Simulation summary

compound & space group & theory & Debye mean of the sound speeds [km/s] & highest sound speed in any direction [km/s] & lowest sound speed in any direction [km/s] & acoustic impedance of a polycrystal [MRayl] & least lattice thermal conductivity at 300 K by Cahill's model [W/(m K)] \\
\hline
tetragonal LiYF$_4$ & I4$_1$/a, no. 88 & DFT (r2SCAN) & 3.23 & 6.54 & 1.93 & 23.0 & 1.06 \\